Computed values

hexagonal barium fluoride | HSE06 | calculated min. direct gap 8.138 eV; vs measured: BaF2 (fluorite, Fm-3m): smallest direct gap 11.0 eV (single crystal, Γ15-Γ1 interband transition, above exciton peak, reflection spectra)